Simulation summary

Crystal & Space group & System & experiment & Theory & Remark & Result \\
\hline
tetragonal Pd3RhCa4 & No. 123 & V_Pd⁰ (site 3 of 3), supercell size: 32 atoms, reference: pure elements & - & SG4 & doubtful: it includes the strain energy of another functional's geometry & defect formation energy 0.81 eV \\
AgRhTi4 & - & (110) film, thickness of about 8 Å, with substitution of the outermost Rh by Cu & - & r2SCAN & - & density of electronic states g(E) within roughly 0.2 eV on either side of the Fermi level 0.730 states/eV per atom; spin polarisation near the Fermi level 12.92 %; largest local spin magnetic moment μ_spin 1.138 Bohr magnetons \\
rhombohedral AuNiPd2(10-10) & No. 166 & 6.4 Å thin film & - & LDA & doubtful: it includes the strain energy of another functional's geometry & specific surface energy 2.05 J/m^2 \\
orthorhombic Pt16Sn2W9 & No. 71 & two solute atoms near each other & - & r2SCAN & doubtful & pair association energy (negative favors association) -0.238 eV \\
orthorhombic Au4Si(001) & No. 20 & 3.9 Å thin film & - & HSE12s & - & calculated E_gap 0.00 eV \\
CdO & Fm-3m & - & refractive index = 2.49 (NaCl type, average over various wavelengths) & r²SCAN+D3(BJ) & - & optical absorption threshold at 10 per micron 2.309 eV; optical reflectance for 589 nm light 19.89 %; RI at 589 nm 2.542; extinction coefficient k at 589 nm 0.385; RI at 193 nm 1.970; extinction coefficient k at 193 nm 0.697 \\
cubic GaCo2Ir(110) & No. 216 & 8.2 Å thin film & - & r2SCAN & - & magnetic moment per atom 1.04 μB per atom \\
monoclinic Sn4Ag2Au(001) & No. 12 & 5.5 Å thin film & - & r2SCAN & - & work function 4.29 eV \\
orthorhombic Cu5Pt2Co2 & No. 44 & - & - & mBEEF & doubtful: it includes the strain energy of another functional's geometry & mixing energy relative to Co4Cu5 and Pt4Cu5 in the I4/mmm structure -60.63 meV/atom \\
tetragonal ZnLaCa(110) & No. 107 & 7.6 Å thin film & - & HSE06 & - & calculated E_gap 0.00 eV \\
FePd6Zn5 & C2/m & - & - & PBEsol & - & magnetic moment per atom 0.29 μB per atom \\
cubic Mg2Ca6N(111) & No. 225 & 17.7 Å thin film & - & HSE06 & doubtful: it includes the strain energy of another functional's geometry & specific surface energy 0.56 J/m^2 \\
orthorhombic In4PtIrSc2 & No. 38 & V_Sc⁰ (next to 2 Ir), 24 atoms per supercell & - & LDA & - & density of electronic states g(E) within roughly 0.4 eV on either side of the Fermi level 0.515 states/eV per atom \\
hexagonal CoHfYAs2 & No. 186 & As_Co⁰, supercell size: 30 atoms, reference: pure elements & - & vdW-DF2 & - & defect formation energy 2.75 eV \\
hexagonal ordered LaAs0.5Sb0.5 & No. 194 & - & - & r2SCAN & - & density of electronic states g(E) within roughly 0.4 eV on either side of the Fermi level 0.155 states/eV per atom \\
YScPd & P31m & - & - & MGGAC & - & density of electronic states g(E) within roughly 0.4 eV on either side of the Fermi level 0.993 states/eV per atom \\
tetragonal MnTl2SiSe4 & No. 121 & - & - & r²SCAN+rVV10 & not the ground state; doubtful: it includes the strain energy of another functional's geometry & ΔH_f -0.64 eV/atom \\
monoclinic Ge2Sb2SeTe4(010) & No. 8 & 11.8 Å thin film & - & HSE06 & - & ionization potential 4.93 eV \\
cubic AlFeMnTi & No. 216 & Cd_Al, 1-in-8 replacement & - & r2SCAN & doubtful & unit-cell edge length a 6.072 Å; ⟨d⟩ from the doped site to its 8 NNs 2.691 Å; atomic volume change ΔΩ/Ω_0 1.777 % \\
monoclinic Bi4In2Ba3 & No. 12 & - & - & PBEsol & - & atomic volume 37.2 A^3/atom \\
tetragonal Zn2CdMg2S5(100) & No. 119 & 7.8 Å thin film & - & HSEsol & - & calculated smallest direct gap 3.333 eV \\
tetragonal Cu4HfY & No. 123 & Ag_Cu (10-fold site), with 6.25% silver & - & r2SCAN & - & unit-cell edge length a 3.367 Å; unit cell dimension c 8.645 Å; ⟨d⟩ from the doped site to its 10 NNs 2.815 Å; atomic volume change ΔΩ/Ω_0 1.579 % \\
cubic Zn3Mo(111) & No. 221 & 8.8 Å thin film & - & rev-vdW-DF2 & - & density of electronic states g(E) within roughly 0.2 eV on either side of the Fermi level 0.646 states/eV per atom \\
rhombohedral Al4Pt2Co(0001) & No. 166 & 20.3 Å thin film & - & HSEsol+SOC & doubtful: it includes the strain energy of another functional's geometry & specific surface energy 1.64 J/m^2 \\
hexagonal In6Ag3Ba2 & No. 189 & - & - & PBEsol & without LO-TO splitting & highest Γ-point phonon frequency 158 1/cm \\
orthorhombic ordered Mg0.25Zn0.75O & No. 26 & N_O (site 1 of 4), with 12.5% nitrogen & - & BEEF-vdW & - & net spin magnetic moment per cell 1 Bohr magnetons; largest local spin magnetic moment μ_spin 0.510 Bohr magnetons \\
α-B & R-3m & (10-11) surface, 12.0 Å film & bulk B (β (rhombohedral), R-3m): band gap = 1.6 eV & SOGGA & - & calculated E_gap 0.00 eV \\
tetragonal ZnPdPtSc(100) & No. 119 & 6.1 Å thin film & - & r2SCAN & - & work function 4.00 eV \\
SrCaZnN2 & I4mm & - & - & r²SCAN+SOC & doubtful & reciprocal of the direction-averaged inverse hole effective mass 0.836 m₀ \\
tetragonal Co4RuZr5(110) & No. 123 & 4.5 Å thin film & - & r2SCAN & - & mean NN distance 2.530 Å; vertical distance between the film's topmost and bottommost nuclei 2.320 Å; min. internuclear distance 2.504 Å \\
rhombohedral Al2B3P4As(11-20) & No. 160 & 3.5 Å thin film & - & r2SCAN & - & specific surface energy 0.64 J/m^2 \\
Li2BaSiTe4 & I-42m & neutral Li-on-Si antisite, 32-atom cell, from the pure elements & - & PBEsol & doubtful & defect formation energy 1.62 eV \\